First-principles data

Formula & Symmetry & Theory & First moment of the normalized HSE06 phonon DOS [cm-1] & Zero-point vibrational energy calculated with HSE06 [meV per atom] & Phonon ω$_{min}$ over cell-doubling q (HSE06, < 0 if imaginary) [cm-1] & Highest phonon frequency calculated with HSE06 [cm-1] \\
\hline
orthorhombic zinc tin nitride & Pna2$_1$ & harmonic phonons in HSE06 (as a correction to r²SCAN's) & 365.6 & 68.0 & 75 & 715 \\